Calculated properties

LAK on r2SCAN geometries predicts that B-substituted 4H-SiC (P63mc, 2.78% of C atoms replaced, dopant density 1.3×10²¹ cm⁻³) (charge-neutral periodic doping, quasicubic site bonded to 4 silicon atoms, cell fixed to the undoped r2SCAN lattice, dopant site symmetry 3m, no spin-orbit interaction) (remark: not checked against measurements; another form is close in energy, and other methods may prefer it; its carriers are neither clearly free nor bound; the valence band edge is ill-defined) has a calculated centre of gravity of the minority-spin impurity band in the band gap above the top of the valence band of 0.25 eV, a calculated low-energy edge of the spin-minority impurity band (IB) in the forbidden gap, measured from the VB top of -0.10 eV, a calculated energy above Ev of the top of the minority-spin impurity band in the band gap of 0.47 eV, an occupation of the minority-spin impurity band in the band gap of 35 %, a fraction of the minority-spin in-gap impurity band localized on B of 20 % and a contribution of the atoms neighboring B to the minority-spin in-gap impurity band of 20 %. LAK on r2SCAN+rVV10 geometries gives 2H-MoSe2 (space group P63/mmc) with N replacing 1.56% of the Se atoms (5.0×10²⁰ cm⁻³) (bulk layered structure, periodically repeated neutral impurities, r2SCAN+rVV10 lattice of the pure host, spin-orbit coupling not included) (remark: not checked against measurements; its carriers are neither clearly free nor bound; the valence band edge is ill-defined) a calculated centre of gravity of the minority-spin impurity band in the band gap above the top of the valence band of 0.18 eV, a calculated low-energy edge of the spin-minority impurity band (IB) in the forbidden gap, measured from the VB top of 0.13 eV, a calculated energy above Ev of the top of the minority-spin impurity band in the band gap of 0.26 eV, an occupation of the minority-spin impurity band in the band gap of 5 %, a fraction of the minority-spin in-gap impurity band localized on N of 11 % and a contribution of the atoms neighboring N to the minority-spin in-gap impurity band of 15 %.